Calculated properties

| formula | space group | case | functional | remark | result |
|---|---|---|---|---|---|
| ordered Hf0.5Zr0.5O2 | Pc, No. 7 | Ti–F defect pair (Ti_Hf–F_O), polar orthorhombic polymorph, (001) planes occupied alternately by hafnium and zirconium, net charge +2, electron spin 1/2, at the oxygen position averaging 2.11 Å from 1 Hf and 2 Zr, symmetry close to C1 | PBEsol on HSE06 geometries | - | spin population summed over all F atoms 0.00 electrons; spin population summed over all Hf atoms 0.00 electrons; spin population summed over all O atoms 1.04 electrons; spin population summed over all Ti atoms -0.03 electrons; spin population summed over all Zr atoms -0.01 electrons |
| m-HfO2 | - | Mg–F defect pair (Mg_Hf–F_O), charge state 0, total spin 1/2, O site with CN = 3 (avg. O–Hf 2.08 Å), point group ≈ C1 | HSE06 | this charge is never the stable one | spin population summed over all F atoms 0.00 electrons; spin population summed over all Hf atoms -0.03 electrons; spin population summed over all Mg atoms 0.00 electrons; spin population summed over all O atoms 1.03 electrons |